DFT results

LiMgAu2 (Fm-3m) by DFT (r2SCAN) -> net moment 0.0 μB per atom
K5(CN2)2(N3) (I4/mmm) by r2SCAN+rVV10 -> net moment 0.0 μB per atom